DFT results

1. Mg3CdTe4 (space group P-43m), Ni on Mg's site, an ordered alloy: r2SCAN+rVV10 distance from the Ni atom to its nearest neighbour, Te (charge +1) 2.55 Å, displacement of the Ni atom from the lattice site (charge +1) 0.02 Å, distance from the Ni atom to its nearest neighbour, Te (charge 0) 2.58 Å, displacement of the Ni atom from the lattice site (charge 0) 0.15 Å, distance from the Ni atom to its nearest neighbour, Te (charge -1) 2.58 Å, displacement of the Ni atom from the lattice site (charge -1) 0.03 Å